First-principles data

At the MACE-MPA-0 (machine-learned potential) level, WTi4 [#12] shows a formation energy of 0.01 eV/atom.
At the DFT (PBEsol) level, Bi2AsS2 [#12] shows a formation energy of -0.24 eV/atom.
According to BEEF-vdW, Hf3TaP4 [#156] has a formation energy of -1.10 eV/atom.
At the PET-MAD-S 1.6 (machine-learned potential) level, ordered PbGe0.4Sn0.6 [#44] shows a formation energy of 0.16 eV/atom.
According to MACE-MPA-0 (machine-learned potential), Mn2FeSi [#123] has a formation energy of -0.26 eV/atom.
At the PET-OMat-S (machine-learned potential) level, Fe2Ni12GaSn [#139] shows a formation energy of -0.14 eV/atom.
At the TM level, Ge2BiSbTe5 [#1] (remark: doubtful: it includes the strain energy of another functional's geometry) shows a formation energy of -0.08 eV/atom.
According to DFT (PBEsol), CoPd4Zn [#123] has a formation energy of -0.19 eV/atom.
At the MACE-MPA-0 (machine-learned potential) level, HfAu4Zn [#12] shows a formation energy of -0.38 eV/atom.
According to r2SCAN+rVV10, SnCd7Se4Te4 [#6] has a formation energy of -0.50 eV/atom.
According to MACE-MPA-0 (machine-learned potential), Mn3FePt2Ni6 [Pmm2] has a formation energy of -0.16 eV/atom.
At the optB88-vdW level, PbHg2ZnSe4 [#6] shows a formation energy of -0.38 eV/atom.
At the TM level, TaW3S7Te [#156] (remark: doubtful: it includes the strain energy of another functional's geometry) shows a formation energy of -0.85 eV/atom.
According to DFT (PBEsol), Cr2VNb2N5 [P1] (remark: doubtful) has a formation energy of -0.90 eV/atom.
According to mBEEF, Mg3SnSe2Te2 [#123] (remark: doubtful: it includes the strain energy of another functional's geometry) has a formation energy of -0.81 eV/atom.
According to DFT (PBEsol), PbMnZnF6 [#149] has a formation energy of -2.30 eV/atom.